Calculated properties

| Compound | Space group | System | Method | Remark | Result |
|---|---|---|---|---|---|
| Ba4BiI5 | Immm | neutral Ba vacancy (6-fold site), 30-atom cell | r2SCAN+D4 | - | net spin magnetic moment per cell 2 Bohr magnetons; maximum site-projected spin moment 0.589 Bohr magnetons |
| La3GeS2(11-20) slab | P-3m1 | film thickness 10.6 Å | LDA | - | vacuum work function 3.05 eV |
| dizirconium carbide(10-11) slab | R-3m | film thickness 11.3 Å | GGA-PBEsol | - | vacuum work function 3.23 eV |
| Ga5Al3Se4S4 | P3m1 | neutral antisite Al on the Ga sublattice (Al_Ga) (site 2 of 5), calculated in a cell of 48 atoms | GW (G₀W₀@r2SCAN) | - | calculated width of the largest electronic gap close to E_F 1.782 eV; calculated energy separation between the highest filled and lowest empty states 1.782 eV |
| Cs6KNaS4 | I-42m | - | DD-r2SCANH | - | calculated energy gap 3.68 eV |
| Ta2Mo3 | P4/mmm | Nb substituting for Mo (site 2 of 4), 8.33% Nb | r²SCAN | - | density of states within about 0.4 eV of the Fermi energy 0.668 states/eV per atom |
| Fe2PdAl2B2(100) slab | Cmmm | film thickness 4.3 Å | HISS | - | vacuum work function 4.43 eV |
| Sr2Cu | C2/m | neutral Cu vacancy (V_Cu), supercell size: 36 atoms, chemical potential limit: Cu-rich | r²SCAN | - | formation energy 0.50 eV |
| perovskite YRuO3(100) slab | - | film thickness 11.6 Å | HSE | - | magnetic moment per atom 0.20 Bohr magnetons per atom |
| ThSi2-type YSi2 | I41/amd | In substituting for Y, 1 in 10 | LDA | - | density of states within about 0.4 eV of the Fermi energy 0.446 states/eV per atom |
| Nb5Mn | P4/mmm | - | GGA-PBEsol | - | density of states within about 0.4 eV of the Fermi energy 0.977 states/eV per atom |
| TiMn2Ga3 | - | (100) slab, t_film ≈ 8 Å, surface ∥ parent {110}_tet | SOGGA | doubtful | calculated energy gap 0.00 eV |